{"formula": "densified non-crystalline SiO₂", "case": "one H2O molecule, transition-state structure in the ring of 10 Si and 10 O forming one cell's limiting constriction, whose centre lies 1.53 Å from the nearest atom of the undistorted network, shortest contact 1.48 Å from guest H to host O", "xc": "r2SCAN+rVV10", "remark": "the glass is a bond-switching model; a lower path may be missing", "net Bader charge on the molecule [e]": -0.03, "max. bond length (molecule) [angstrom]": 1.005, "max. atomic displ. (host atoms) [angstrom]": 0.77, "ΔE_strain of the amorphous host [eV]": 2.12}